Simulation summary

wurtzite aluminium nitride in P6$_{3}$mc, no. 186, nearest-neighbor $\mathrm{V_{N}}$–$\mathrm{Zr_{Al}}$ pair, charge -1, spin 1/2, about Cs symmetry, nucleus: N with 4 Al at 1.88 to 1.92 Å, 4.12 Å from the atom with the most spin, mean of 2 alike | DFT-HSE06 | nitrogen-14 hyperfine interaction tensor eigenvalue closest to zero: 2.46 MHz | ¹⁴N A-tensor eigenvalue of intermediate magnitude: 2.54 MHz | largest-magnitude principal value of the ¹⁴N hyperfine tensor: 4.24 MHz | core-polarization contribution to the ¹⁴N isotropic hyperfine coupling constant: -0.40 MHz
β-trisilicon tetranitride, Si-site vanadium, charge 0, spin 1/2, about Cs symmetry, nucleus: N with 3 Si at 1.73 to 1.74 Å, 4.22 Å from the atom with the most spin, mean of 2 alike | DFT-HSE06 | nitrogen-14 hyperfine interaction tensor eigenvalue closest to zero: 0.59 MHz | ¹⁴N A-tensor eigenvalue of intermediate magnitude: 0.61 MHz | largest-magnitude principal value of the ¹⁴N hyperfine tensor: 0.97 MHz | core-polarization contribution to the ¹⁴N isotropic hyperfine coupling constant: -0.02 MHz
ferroelectric orthorhombic hafnium(IV) oxide, nearest-neighbor $\mathrm{Sr_{Hf}}$–$\mathrm{N_{O}}$ pair, charge 0, spin 1/2, on the O site with 3 Hf at a mean 2.10 Å, about C1 symmetry, nucleus: N with 1 O at 1.38 Å, 2 Hf at 2.16 to 2.17 Å and 1 Sr at 2.71 Å, part of the defect and with the most spin | DFT-HSE06 (remark: the electron may be partly the host's own) | nitrogen-14 hyperfine interaction tensor eigenvalue closest to zero: -9.82 MHz | ¹⁴N A-tensor eigenvalue of intermediate magnitude: -12.1 MHz | largest-magnitude principal value of the ¹⁴N hyperfine tensor: 107 MHz | core-polarization contribution to the ¹⁴N isotropic hyperfine coupling constant: -39.4 MHz
sinoite (disilicon dinitride oxide), nearest-neighbor $\mathrm{O_{N}}$–$\mathrm{Al_{Si}}$ pair, charge +1, spin 1/2, about C1 symmetry, nucleus: N with 2 Si at 1.70 to 1.71 Å and 1 Al at 1.78 Å, 2.87 Å from the atom with the most spin | DFT-HSE06 | nitrogen-14 hyperfine interaction tensor eigenvalue closest to zero: 2.97 MHz | ¹⁴N A-tensor eigenvalue of intermediate magnitude: 3.14 MHz | largest-magnitude principal value of the ¹⁴N hyperfine tensor: 12.3 MHz | core-polarization contribution to the ¹⁴N isotropic hyperfine coupling constant: -2.94 MHz